Formula & Symmetry & Case & Method & Remark & Result \\
\hline
diamond cubic Si & - & (Fe$_\text{i}$–Al$_\text{Si}$) defect complex, charge 0, spin 3/2, about Cs symmetry, nucleus: Si with 4 Si at 2.35 to 2.39 Å and 1 Fe at 2.80 Å, 2.8 Å from the atom with the most spin & PBEsol on HSE06 geometries & the isotropic part lacks core polarization & ²⁹Si isotropic hyperfine coupling constant -5.82 MHz; silicon-29 dipolar hyperfine coupling constant (A∥ − A$_{iso}$)/2 0.61 MHz \\
Cu & Fm$\bar{3}$m & substrate-free layer, 0.89 nm thick, parallel to the (100) plane, 5 atomic layers & r²SCAN & not checked against measurements & formation energy per atom relative to the parent bulk crystal at 0 K 0.272 eV atom⁻¹; excess energy normalized by the nominal surface area at 0 K 1.70 J/m^2 \\